the aqueous conversion of [Si(H2SiO4)(H3SiO4)(OH)2]⁻ (tetrahedral, singlet, ligand bound by 2 O, protonated at O ×5) to [SiO(H3SiO4)2(OH)]⁻ (tetrahedral, singlet, ligand bound by 2 O, protonated at O ×6) (balanced by liquid water; ligand, in any protonation state: silicate) was studied in LC-ωPBE-D3(BJ)/SMD//B3LYP-D4 with no outer waters (remark: not checked against measurements), where its standard Gibbs free energy change at 25 °C equals 13.7 kJ/mol.

Within LC-ωPBE-D3(BJ)/SMD//B3LYP-D4 with no outer waters, the aqueous conversion of [WO2Cl(OH)2(H2O)]⁻ (distorted octahedral, singlet) to [WO3Cl]⁻ (tetrahedral, singlet) (balanced by liquid water) (remark: not checked against measurements) is found to have a standard Gibbs free energy change at 25 °C of 7.8 kJ/mol.

Within LC-ωPBE-D3(BJ)/SMD//B3LYP-D4 with no outer waters, the aqueous conversion of [MoO3(H3SiO4)2(H2O)]²⁻ (distorted octahedral, singlet, ligand bound by 2 O, protonated at O ×6) to [MoO3(H3SiO4)2]²⁻ (trigonal bipyramidal, singlet, ligand bound by 2 O, protonated at O ×6) (balanced by liquid water; ligand, in any protonation state: silicate) (remark: not checked against measurements) is found to have a standard Gibbs free energy change at 25 °C of -7.4 kJ/mol.

the aqueous conversion of [Mn(C2H4O7P2)(H2O)4]²⁻ (octahedral, sextet, ligand bound by 2 phosphoryl O, protonated at alcohol O) to [Mn(C2H5O7P2)(OH)(H2O)2]²⁻ (trigonal bipyramidal, sextet, ligand bound by 2 phosphoryl O, protonated at alcohol O and phosphoryl O) (balanced by liquid water; ligand, in any protonation state: 1-hydroxyethane-1,1-diphosphonate) was studied in LC-ωPBE-D3(BJ)/SMD//B3LYP-D4 with no outer waters (remark: not checked against measurements), where its standard Gibbs free energy change at 25 °C equals 4.9 kJ/mol.

Within r2SCAN-D4/SMD//B3LYP-D4 with no outer waters, the aqueous conversion of [Zn(H2PO2)(H2O)5]⁺ (octahedral, singlet, ligand bound by 1 O) to [Zn(H2PO2)(H2O)4]⁺ (trigonal bipyramidal, singlet, ligand bound by 1 O) (balanced by liquid water; ligand, in any protonation state: hypophosphite) (remark: not checked against measurements) is found to have a standard Gibbs free energy change at 25 °C of 11.8 kJ/mol.

Within PBE0-D3(BJ)/SMD//B3LYP-D4 with no outer waters, the aqueous conversion of [TeCl5]⁻ (distorted square pyramidal, singlet) to [TeCl5(H2O)]⁻ (octahedral, singlet) (balanced by liquid water) (remark: not checked against measurements) is found to have a standard Gibbs free energy change at 25 °C of 8.0 kJ/mol.

Within ωB97M-V/SMD//B3LYP-D4 with no outer waters, the aqueous conversion of [Bi(C6H5O7)(H2O)4] (distorted capped trigonal prismatic, singlet, ligand bound by 1 alcohol O and 2 carboxyl O, protonated at carboxyl O) to [Bi(C6H5O7)(H2O)2] (square pyramidal, singlet, ligand bound by 1 alcohol O and 2 carboxyl O, protonated at carboxyl O) (balanced by liquid water; ligand, in any protonation state: citrate) (remark: not checked against measurements) is found to have a standard Gibbs free energy change at 25 °C of -10.3 kJ/mol.

the coordination change from octahedral [Sn(OH)₅(H₂O)]⁻ to trigonal bipyramidal [Sn(OH)₅]⁻ in aqueous medium (spin multiplicity 1 for both) (balanced by liquid water) was studied in ωB97M-V/SMD//B3LYP-D4 with 12 explicit outer waters and a learned potential's vibrations (remark: not checked against measurements; unsure by about 10 kJ/mol), where its standard Gibbs free energy change at 25 °C equals 21.0 kJ/mol.

Within PBE0-D3(BJ)/SMD//B3LYP-D4 with no outer waters, the aqueous conversion of [Zn(C3H2O4)(H2O)4] (octahedral, singlet, ligand bound by 2 carboxyl O) to [Zn(C3H2O4)(H2O)3] (trigonal bipyramidal, singlet, ligand bound by 2 carboxyl O) (balanced by liquid water; ligand, in any protonation state: malonate) (remark: not checked against measurements) is found to have a standard Gibbs free energy change at 25 °C of -1.1 kJ/mol.

the aqueous conversion of [Hf(OH)2(H2O)6]²⁺ (dodecahedral, singlet) to [Hf(OH)2(H2O)5]²⁺ (pentagonal bipyramidal, singlet) (balanced by liquid water) was studied in ωB97M-V/SMD//B3LYP-D4 with no outer waters (remark: not checked against measurements), where its standard Gibbs free energy change at 25 °C equals -10.1 kJ/mol.

Within LC-ωPBE-D3(BJ)/SMD//B3LYP-D4 with no outer waters, the aqueous conversion of [HfCl(OH)2(H2O)4]⁺ (pentagonal bipyramidal, singlet) to [HfCl(OH)2(H2O)3]⁺ (octahedral, singlet) (balanced by liquid water) (remark: not checked against measurements) is found to have a standard Gibbs free energy change at 25 °C of -16.1 kJ/mol.

the aqueous conversion of [CeF(OH)(H2O)6]²⁺ (square antiprismatic, singlet) to [CeF(OH)(H2O)5]²⁺ (capped trigonal prismatic, singlet) (balanced by liquid water) was studied in PBE0-D3(BJ)/SMD//B3LYP-D4 with no outer waters (remark: not checked against measurements), where its standard Gibbs free energy change at 25 °C equals -4.4 kJ/mol.